First-principles data

At the hybrid DFT (HSE06) level, a (110) slab of La$_{4}$Sc (No. 139) (5.1 Å slab) (remark: doubtful: it includes the strain energy of another functional's geometry) shows a surface energy of 0.7 J/m^2. According to SevenNet-l3i5 (machine-learned potential), Sc$_{3}$CuZn$_{3}$Si$_{2}$ (No. 189) has a formation energy of -0.6 eV/atom. According to rVV10, a (100) slab of MgBi$_{2}$ (No. 12) (10.2 Å slab) has a calculated E$_{gap}$ of 0.0 eV. At the DFT (r2SCAN) level, In$_{3}$Ga$_{2}$Al$_{3}$As$_{8}$ (No. 8) shows an a-axis length of 7.142 Å, a length of lattice vector b of 4.124 Å and a lattice parameter c of 27.14 Å. According to hybrid DFT (HSE06), a (110) slab of CoNiSi (No. 62) (4.4 Å slab) (remark: doubtful) has a workfunction of 4.8 eV. At the hybrid DFT (HSE06) level, neutral antisite Ag on the Sr sublattice (4-fold site) in Sr$_{3}$Ag$_{2}$ (No. 148) (30-atom supercell) shows a density of states within about 0.4 eV of the Fermi energy of 0.584 states/eV per atom. At the hybrid DFT (HSE06) level, a (010) slab of HfNbNiSi$_{2}$ (No. 12) (5.7 Å slab) (remark: doubtful: it includes the strain energy of another functional's geometry) shows a surface energy of 2.6 J/m^2. According to HSEsol, the (110) surface of Al2CO (I-42d) (9.4 Å film) has an ionization potential (IP) of 5.6 eV. According to mBEEF, a (110) slab of RbAuC$_{2}$ (No. 123) (6.3 Å slab) has a calculated minimum vertical band gap of 2.692 eV. At the OFR2 level, a Mn atom occupying a Fe lattice site (next to 8 Fe and 4 Ge) in ordered Fe$_{3}$Ge$_{0.5}$Si$_{0.5}$ (No. 123) (1 out of 24) shows a density of states within about 0.4 eV of the Fermi energy of 0.678 states/eV per atom, a spin polarisation near the Fermi level of -38.82 %, a total spin moment m$_{s}$ of the cell of 51.31 μ_B and a largest local spin magnetic moment μ$_{spin}$ of 2.512 μ_B. According to DFT-LDA, a Mg atom occupying an In lattice site in BaInBi$_{4}$ (No. 216) (1 out of 4) (remark: doubtful) has a density of states within about 0.4 eV of the Fermi energy of 0.605 states/eV per atom. According to DFT (r2SCAN), a (001) slab of Zr$_{2}$Zn$_{3}$ (No. 63) (4.2 Å slab) has a workfunction of 3.9 eV. According to hybrid DFT (HSE06), CdAl$_{4}$As$_{2}$P$_{2}$S (No. 6) has a median optical transition energy E$_{med}$ of 5.622 eV. According to PBEsol+DMFT, Ru$_{4}$Ir$_{3}$RhCo$_{2}$ (No. 5) has a maximum long-time d-shell magnetic moment in the paramagnetic phase of 0.491 μ_B, a max. instantaneous d moment of 1.583 μ_B and an effective mass enhancement of 1.375. At the DFT (PBEsol) level, RbKMn$_{2}$F$_{6}$ (No. 121) (remark: not the ground state) shows a net spin moment of 1.0 μB per atom. According to vdW-DF-C09, Sc$_{4}$TiO$_{4}$Se$_{4}$ (No. 12) (remark: doubtful: it includes the strain energy of another functional's geometry) has a formation energy of -2.7 eV/atom. According to DFT (r2SCAN), MnPdCo$_{5}$Ni (No. 38) has a net spin moment of 1.7 μB per atom. At the hybrid DFT (HSE06) level, a (11$\bar{2}$0) slab of RhPt$_{2}$Ga$_{2}$ (No. 164) (8.2 Å slab) (remark: doubtful: it includes the strain energy of another functional's geometry) shows a surface energy of 1.6 J/m^2. At the OFR2 level, a Ca atom occupying an In lattice site in rock-salt indium monoselenide (1 out of 16) (remark: doubtful: it includes the strain energy of another functional's geometry) shows a substitution energy of -2.8 eV. At the DFT (PBEsol) level, the (001) surface of PdSnS (P213) (12.2 Å film) shows an ionization potential (IP) of 5.0 eV. According to DFT (r2SCAN), the (100) surface of Na2LiPSe4 (I-4) (3.6 Å film) has an ionization potential (IP) of 5.7 eV. At the hybrid DFT (HSE06) level, the (010) surface of Ti6RuCu5 (Cmm2) (13.1 Å film) (remark: doubtful: it includes the strain energy of another functional's geometry) shows a surface energy of 1.8 J/m^2. At the DFT (r2SCAN) level, a (001) slab of CoCu$_{2}$ (No. 10) (18.5 Å slab) shows a surface energy of 1.9 J/m^2. At the MS-PBEl level, a P atom occupying an O lattice site in aluminum niobate (AlNbO$_{4}$) (No. 216) (1 out of 16) shows a total spin moment m$_{s}$ of the cell of 1 μ_B. At the hybrid DFT (HSE06) level, neutral antisite Cu on the vanadium sublattice in VCu$_{5}$Al$_{2}$ (No. 47) (32-atom supercell) (remark: doubtful) shows a total spin moment m$_{s}$ of the cell of 2.136 μ_B. According to DFT (r2SCAN), Ba3Mg3In2Ga (P-62m) has a density of states within about 0.4 eV of the Fermi energy of 0.830 states/eV per atom. According to HISS, a (001) slab of Zr$_{2}$TaGe$_{6}$ (No. 21) (13.9 Å slab) has a workfunction of 3.7 eV. According to DFT (r2SCAN), a Cr atom occupying an Al lattice site in aluminum nitride (AlN) (1 out of 36) has a total spin moment m$_{s}$ of the cell of 3 μ_B and a largest local spin magnetic moment μ$_{spin}$ of 2.473 μ_B. At the DFT (PBEsol) level, the (110) surface of Fe2Co2Pd (I4/mmm) (7.9 Å film) shows a surface energy of 2.4 J/m^2. At the DFT (PBEsol) level, an O atom occupying a F lattice site in CsHgFCl$_{2}$ (No. 11) (1 out of 6) (remark: doubtful: two programs disagree under PBEsol) shows a largest local spin magnetic moment μ$_{spin}$ of 0.645 μ_B. According to DFT (r2SCAN), a Zn atom occupying a Pd lattice site (next to 2 Fe, 4 Pd and 6 Pt) in Fe$_{2}$Pt$_{5}$Pd$_{5}$ (No. 12) (1 out of 15) has a density of states within about 0.4 eV of the Fermi energy of 0.741 states/eV per atom, a spin polarisation near the Fermi level of -18.07 %, a total spin moment m$_{s}$ of the cell of 29.82 μ_B and a largest local spin magnetic moment μ$_{spin}$ of 3.564 μ_B. At the r²SCAN+D3(BJ) level, a sheet of NbTi$_{2}$Te$_{6}$ (No. 12) (number of layers: 1) shows a workfunction of 4.8 eV.